[rigid-ion Morse (force field)] BaSr2Sn3O9 [#164]: bulk elastic modulus = 155 GPa
[SevenNet-l3i5 (machine-learned potential)] Ta2W3Ge2Si8 [#42]: bulk elastic modulus = 207 GPa